First-principles data

## ZnZrH6 in R-3m
DFT (PBEsol) results
lattice constant a: 3.345 Å
lattice constant c: 16.51 Å
density: 5.064 g/cm³
mean distance to the nearest neighbour: 1.874 Å
shortest distance from Zn to its first shell of neighbours: 1.724 Å
longest distance from Zn to its first shell of neighbours: 1.724 Å